DFT results

[HSE06 ΔSCF on r2SCAN+rVV10 geometries] bare Si(100), with buckled dimers (p(2×2)), Si atom (in C3H9Si; bonded to 3 C, and to Si of the surface) of reacted SiMe3(NHSiMe3) (split into C3H9Si (on Si) and C3H10NSi (on Si)), coverage 0.85 per nm² (remark: its lab check passed, but had no case like this; other products may be lower): Si 2p3/2 XPS binding energy referred to the vacuum level of the surface before adsorption and calibrated to a single measured peak = 104.88 eV, Si 2p3/2 BE shift from the substrate signal = 0.59 eV